Calculated properties

Calculations on CsRb3K2Sb2 (P3m1) with HSE06 yield a calculated band gap of 0.79 eV.